Q: What does WC give for CsKS in R-3m, #166 (lattice fixed to that of CsKSe)?
A: The computed band gap is 1.92 eV.

Task: estimate the HSE06 result for thorium oxide difluoride (ThOF2) in Pmmn, #59.
Answer: computed band gap 6.50 eV

Task: estimate the PBEsol+DMFT result for Cu3Au-type Pd3Sn (under biaxial strain of +1.5% in the (111) plane).
Answer: computed band gap 0.00 eV

Q: What does HSE06 give for V4GaPb in P4/mmm, #123?
A: The computed band gap is 0.00 eV.